Computed values

crystal; space group; case; method; remark; result
Sb3AlNAs3; Cm; -3% (001) biaxial strain; LDA; -; V/N 23 Å3/atom
Rb2KTlCl4 (rubidium potassium thallium chloride); P2/m; -; r2SCAN; -; "ρ_calc 3.378 g/cc; mean nearest-neighbor separation 3.215 angstrom; cell parameter a 7.932 angstrom; b-axis lattice constant 4.589 angstrom; c-axis length 7.965 angstrom; ∠(a, c) of the conventional cell 109.4 deg"
Mo2Si (molybdenum silicide); I4/mcm; -; r²SCAN-L; -; V/N 15 Å3/atom
Y4AsBiSb2; Cmmm; biaxially strained by -3.6% in the (001) plane, cell otherwise fixed; r2SCAN; without LO-TO splitting; highest phonon wavenumber at q = 0 (without LO–TO splitting) 217 1/cm
RhAsTe; P213; -; LDA; -; enthalpy of formation -0.5 eV per atom
Zr6N (zirconium nitride); P-31m; -; PBEsol; -; "density of electronic states g(E) within roughly 0.2 eV on either side of the Fermi level 0.916 states/eV per atom; shear modulus (VRH average) 50.44 GPa; Hill Young's modulus EH 132.0 GPa; stiffness matrix element C11 189.7 GPa; stiffness matrix element C12 80.74 GPa; stiffness matrix element C13 75.51 GPa"
WC-type molybdenum phosphide; -; biaxially strained by +1.5% in the (0001) plane, cell otherwise fixed; r2SCAN; -; intrinsic resistivity at 300 K 12 micro-ohm cm
Cs2GeCl5Br; I4mm; uniaxially strained by -0.8% along [110]; PBEsol; -; "E(ε) − E(0) 0.077 meV atom⁻¹; uniaxial stress σ (positive in tension) -0.101 GPa"